Within r²SCAN+rVV10, Ba2Bi2O2Se3 (C2/m) is found to have a distance to the next valence band of 0.90 eV.

Within r²SCAN+rVV10, RbSrBr3 (R-3, #148) is found to have a distance to the next valence band of 0.00 eV.

CsCa2Cl5 (Immm, #71) was studied in r²SCAN+rVV10, where its distance to the next valence band equals 0.10 eV.

Sr(BF4)F (C2/c, #15) was studied in r2SCAN, where its distance to the next valence band equals 0.14 eV.